amorphous Sn79Si14Ga7 oxide; r2SCAN+rVV10 (remark: a learned potential made the glass); volumetric mass density: 5.832 g/cm^3; elastic modulus (E): 108.037 GPa; average cation coordination number: 5.451; average distance between bonded atoms: 2.009 angstrom; ΔE_f: -1.886 eV atom⁻¹
amorphous La15.7Al8.4Hf7.3Nb5.1O63.5; r2SCAN+rVV10 (remark: a learned potential made the glass); volumetric mass density: 6.115 g/cm^3; elastic modulus (E): 95.898 GPa; average cation coordination number: 6.138; average distance between bonded atoms: 2.235 angstrom; ΔE_f: -3.530 eV atom⁻¹
amorphous Si23Te77; r2SCAN+rVV10 (remark: a learned potential made the glass); volumetric mass density: 4.783 g/cm^3; elastic modulus (E): 16.850 GPa; mean coordination: 2.503; average distance between bonded atoms: 2.607 angstrom; ΔE_f: 0.046 eV atom⁻¹
amorphous nickel-silicon-phosphorus (71 at.% Ni, 6 at.% Si and 23 at.% P); r²SCAN (remark: a learned potential made the glass); volumetric mass density: 7.598 g/cm^3; mean coordination: 11.3; average distance between bonded atoms: 2.448 angstrom; ΔE_f: -0.406 eV atom⁻¹
amorphous Nb11.3Ti8.3W5.3Zr4.7O70.3; r2SCAN+rVV10 (remark: a learned potential made the glass); density d: 4.67 g/cm^3
amorphous Si26.2Ca13.5O48.8N11.4; r2SCAN+rVV10 (remark: a learned potential made the glass); density d: 2.80 g/cm^3
amorphous Zn32.2Si11.9O55.9; r2SCAN+rVV10 (remark: a learned potential made the glass); density d: 4.43 g/cm^3
amorphous Ta11.4Zr10Y6.7Sc5.4O66.6; r2SCAN+rVV10 (remark: a learned potential made the glass); density d: 6.22 g/cm^3
amorphous Y20.4Lu10.4Hf7.7O61.5; r2SCAN+rVV10 (remark: a learned potential made the glass); density d: 7.09 g/cm^3
amorphous Si22.5Al10.1Mg3.6O63.8; r2SCAN+rVV10 (remark: a learned potential made the glass); volumetric mass density: 2.533 g/cm^3; elastic modulus (E): 83.045 GPa; average cation coordination number: 4.181; average distance between bonded atoms: 1.723 angstrom; ΔE_f: -3.003 eV atom⁻¹
amorphous Ta2W2Si; r²SCAN (remark: a learned potential made the glass); density d: 15.3 g/cm^3
amorphous Ge29Sb27Te24Se20; r2SCAN+rVV10 (remark: a learned potential made the glass); volumetric mass density: 5.426 g/cm^3; elastic modulus (E): 27.861 GPa; mean coordination: 2.937; average distance between bonded atoms: 2.672 angstrom; ΔE_f: -0.008 eV atom⁻¹
amorphous Si28.6Sr4.3Ca2.9O64.3; r2SCAN+rVV10 (remark: a learned potential made the glass); density d: 2.67 g/cm^3
amorphous Ga20S44Se36; r2SCAN+rVV10 (remark: a learned potential made the glass); density d: 3.52 g/cm^3
amorphous germanium-arsenic-phosphorus-tellurium (36 at.% Ge, 27 at.% As, 7 at.% P and 30 at.% Te); r2SCAN+rVV10 (remark: a learned potential made the glass); density d: 5.16 g/cm^3
amorphous ITO (In:Sn = 84:16); r2SCAN+rVV10 (remark: a learned potential made the glass); volumetric mass density: 6.866 g/cm^3; elastic modulus (E): 115.835 GPa; average cation coordination number: 5.750; average distance between bonded atoms: 2.153 angstrom; ΔE_f: -1.782 eV atom⁻¹
amorphous Si20.7Sr8Zr5.5Al2.2O63.6; r2SCAN+rVV10 (remark: a learned potential made the glass); density d: 3.34 g/cm^3
amorphous germanium-arsenic-tellurium-selenium (31 at.% Ge, 12 at.% As, 47 at.% Te and 10 at.% Se); r2SCAN+rVV10 (remark: a learned potential made the glass); density d: 5.17 g/cm^3
amorphous Si32.8Ti2.1O56N9.1; a learned potential; volumetric mass density: 2.400 g/cm^3; number density: 70.712 atoms/nm³; average cation coordination number: 4.023
amorphous Hf19.6Al9.4La6.7Sr3.5O48.6N12.2; r2SCAN+rVV10 (remark: a learned potential made the glass); volumetric mass density: 7.231 g/cm^3; elastic modulus (E): 122.396 GPa; average cation coordination number: 5.824; average distance between bonded atoms: 2.200 angstrom; ΔE_f: -3.154 eV atom⁻¹
amorphous Hf0.67Ti0.33O2; r2SCAN+rVV10 (remark: a learned potential made the glass); volumetric mass density: 7.797 g/cm^3; elastic modulus (E): 145.887 GPa; average cation coordination number: 6.235; average distance between bonded atoms: 2.060 angstrom; ΔE_f: -3.588 eV atom⁻¹
amorphous tin-germanium-antimony-tellurium (5 at.% Sn, 50 at.% Ge, 10 at.% Sb and 35 at.% Te); r2SCAN+rVV10 (remark: a learned potential made the glass); density d: 5.63 g/cm^3
amorphous La29Al5.9Zr2.3Hf2O60.9; r2SCAN+rVV10 (remark: a learned potential made the glass); density d: 6.05 g/cm^3
amorphous Sb23Se77; a learned potential; volumetric mass density: 4.877 g/cm^3; number density: 33.073 atoms/nm³